When SrMg2 (Laves phase, P63/mmc) is measured, the formation enthalpy is -21.3 kJ/mol. With r²SCAN, we obtain for orthorhombic SrMg<sub>2</sub> [Imma] a formation enthalpy of -0.04 eV atom⁻¹. With r²SCAN, we obtain for rhombohedral Ba<sub>3</sub>Pt<sub>7</sub>B<sub>2</sub> [R-3m] a barium 5d density of states at the Fermi energy per eV per barium atom of 0.19, a platinum 5d density of states at the Fermi energy per eV per platinum atom of 0.14 and a boron 2p density of states at the Fermi energy per eV per boron atom of 0.21. With r²SCAN, we obtain for Y2Ni4SbAs3 [P-4m2] a cell volume per atom of 16.7 Å3/atom. Calculations on monoclinic Am<sub>5</sub>CmN<sub>6</sub> [C2/m] with r²SCAN yield a M<sub>tot</sub> of 37 μB per formula unit, a saturation magnetization of 2.29 T and a spin polarisation P(E<sub>F</sub>) of 100 %. Calculations on orthorhombic CsRbS<sub>2</sub> [Pnma] with r2SCAN+rVV10 yield an energy separation between the two highest valence bands of 0.00 eV. With r²SCAN, we obtain for cubic CaLaPdGa [F-43m] a cell volume per atom of 24.5 Å3/atom. With r²SCAN, we obtain for CaGeO<sub>3</sub> wollastonite [P-1] an energy separation between the two highest valence bands of 0.03 eV. With r²SCAN, we obtain for tetragonal CaB<sub>2</sub>C<sub>2</sub> [I4/mcm] an energy separation between the two highest valence bands of 0.73 eV. Calculations on Y3RhPt2Ga2Sn [Amm2] with r²SCAN yield a bulk modulus B<sub>0</sub> of 117 GPa. Calculations on monoclinic Li<sub>2</sub>AgReCl<sub>8</sub> [P2/m] with r2SCAN+rVV10 yield a rhenium electric field gradient (V<sub>zz</sub>) of -4.53 ×10²¹ V/m², a η<sub>Q</sub>(Re) of 0.22, a magnitude of C<sub>Q</sub>(Re) of 213 MHz and a highest-frequency Re NQR line of 63.2 MHz. With r²SCAN, we obtain for monoclinic La<sub>3</sub>NiGa [C2/m] a plasma frequency ω<sub>p</sub> of 2.16 eV, a Fermi velocity v<sub>F</sub> (rms) of 2.21 ×10⁵ m/s, a product of electrical resistivity ρ and carrier mean free path λ of 25.7 ×10⁻¹⁶ Ω m², a ħω_p,min of 1.97 eV, a largest principal plasma frequency of 2.38 eV and a product of bulk resistivity and mean free path (ρ<sub>0λ</sub>) along the optimal axis of 23.3 ×10⁻¹⁶ Ω m². Calculations on CoTa2S6 [C2/m] with r2SCAN+rVV10 yield a formation enthalpy of -0.93 eV atom⁻¹. Calculations on antarcticite (CaCl<sub>2</sub>·6H<sub>2</sub>O) with r2SCAN+rVV10 shifted to the HSE06 gap yield a direct absorption onset at α = 1 μm⁻¹ of 6.53 eV, a calculated absorption onset relative to the band gap of 0.08 eV, a direct absorption onset at α = 10 μm⁻¹ of 7.46 eV, a direct-transition absorption coefficient α(589 nm) of 0.00 per μm and an ideal solar cell efficiency for a 0.5 μm thick absorber with direct absorption only of 0.0 %. With r2SCAN+rVV10, we obtain for Y8CAs3Te4 [R-3m] a DOS at E<sub>F</sub> with SOC of 0.37 per eV per atom. Calculations on tetragonal Ca<sub>2</sub>Au<sub>3</sub>ZnGe<sub>4</sub> [P-4m2] with r²SCAN yield a worst-axis resistivity scaling figure of merit ρ<sub>0</sub> × λ of 23.9 ×10⁻¹⁶ Ω m². With r²SCAN, we obtain for orthorhombic Ti<sub>5</sub>ON<sub>4</sub> [Immm] an ε<sub>2</sub>^inter(0.5 eV) of 54, an ε<sub>2</sub>^inter(0.75 eV) of 17, an ε<sub>2</sub>^inter(1 eV) of 9.8, an ε<sub>2</sub>^inter(1.25 eV) of 6.8, an ε<sub>2</sub>^inter(1.5 eV) of 5.2 and an ε<sub>2</sub>^inter(2 eV) of 3.6. With r²SCAN, we obtain for cubic NbFeRuAl [F-43m] a Pugh's ductility index (B/G) of 1.73, a longitudinal sound velocity v<sub>L</sub> of 7.04 km s⁻¹, a transverse elastic wave velocity v<sub>t</sub> of 4.02 km s⁻¹, a Debye sound velocity v<sub>D</sub> of 4.47 km s⁻¹, a Debye temperature of 556 K and a minimum lattice thermal conductivity κ<sub>min</sub> of 1.5 W/(m·K). With r²SCAN, we obtain for tetragonal Ca<sub>2</sub>MgZn<sub>3</sub>Sn<sub>4</sub> [P-4m2] a real permittivity ε′ at 633 nm of 11 and an imaginary part of the dielectric function at 633 nm of 25. Calculations on monoclinic CuIn [C2/m] with r²SCAN yield an ε<sub>2</sub>^inter(3 eV) of 10 and an ε<sub>2</sub>^inter(5 eV) of 4.8. With r²SCAN, we obtain for SrZrPd2 [P4/mmm] a worst-axis resistivity scaling figure of merit ρ<sub>0</sub> × λ of 19.7 ×10⁻¹⁶ Ω m². With r²SCAN, we obtain for monoclinic KPr(SeO<sub>4</sub>)<sub>2</sub> [P2<sub>1</sub>/c] a hole effective mass m<sub>h</sub>* at 6° from [001] of 6.5 m0, a hole mass along the b-axis of 22 m0 and a hole effective mass at 6° from the normal to the bc plane of 29 m0. Calculations on langbeinite-type K<sub>2</sub>Zn<sub>2</sub>Be<sub>3</sub>F<sub>12</sub> with r2SCAN shifted to the HSE06 gap yield a direct absorption onset at α = 10 μm⁻¹ of 9.87 eV, a direct-transition absorption coefficient α(589 nm) of 0.00 per μm and an ideal solar cell efficiency for a 0.5 μm thick absorber with direct absorption only of 0.0 %. Calculations on orthorhombic ZrI<sub>2</sub>Br [Cmcm] with r2SCAN+rVV10 yield a magnetic moment per atom of 0.00 μB/atom. With r²SCAN, we obtain for hexagonal AuVS<sub>2</sub> [P6<sub>3</sub>/mmc] a magnitude of C<sub>Q</sub>(S) of 8.39 MHz and a highest-frequency S NQR line of 4.20 MHz. With r²SCAN, we obtain for tetragonal VW<sub>4</sub>Si<sub>3</sub> [I4/mcm] a stiffness matrix element C<sub>11</sub> of 481 GPa, a stiffness matrix element C<sub>12</sub> of 201 GPa, a stiffness matrix element C<sub>13</sub> of 171 GPa, a stiffness matrix element C<sub>33</sub> of 446 GPa, a stiffness matrix element C<sub>44</sub> of 137 GPa and a stiffness matrix element C<sub>66</sub> of 160 GPa. Calculations on orthorhombic LaY<sub>2</sub>Mg<sub>3</sub>Ir<sub>3</sub> [Amm2] with r²SCAN yield a minimum magnesium–iridium bond distance d<sub>min</sub> of 2.66 Å, a minimum yttrium–iridium bond distance d<sub>min</sub> of 2.96 Å and a minimum lanthanum–iridium bond distance d<sub>min</sub> of 3.03 Å. Calculations on Rb3CuBr5 [I422] with r2SCAN+U+rVV10 yield a m(Cu) of 0.51 Bohr magnetons. With r²SCAN, we obtain for tetragonal ScIr<sub>2</sub>Zn [P4/mmm] an average interband contribution to Im(ε) in the 800–2500 nm range of 12. Calculations on tetragonal ScZrInGa [P4mm] with r²SCAN yield a scandium electric field gradient (V<sub>zz</sub>) of 0.26 ×10²¹ V/m², a η<sub>Q</sub>(Sc) of 0.00, a magnitude of C<sub>Q</sub>(Sc) of 1.39 MHz, a highest-frequency Sc NQR line of 0.297 MHz, a zirconium electric field gradient (V<sub>zz</sub>) of 3.29 ×10²¹ V/m² and a η<sub>Q</sub>(Zr) of 0.00. Calculations on hexagonal Ni<sub>4</sub>AlAs<sub>3</sub> [P-6m2] with r²SCAN yield a R(450 nm) of 46 %, a R(550 nm) of 59 %, a R(633 nm) of 58 % and a R(650 nm) of 59 %. With r2SCAN+rVV10 shifted to the HSE06 gap, we obtain for C4H8ClN [P21/c] a direct absorption onset at α = 1 μm⁻¹ of 6.91 eV, a calculated absorption onset relative to the band gap of 0.08 eV, a direct absorption onset at α = 10 μm⁻¹ of 7.03 eV, a direct-transition absorption coefficient α(589 nm) of 0.00 per μm and an ideal solar cell efficiency for a 0.5 μm thick absorber with direct absorption only of 0.0 %. With r2SCAN+U, we obtain for monoclinic MgMnO(PO<sub>4</sub>) [Cc] an average Bader volume per Mg atom of 5.2 Å³, an average Bader volume per Mn atom of 8.0 Å³, an average Bader volume per P atom of 2.8 Å³ and an average Bader volume per O atom of 14.2 Å³.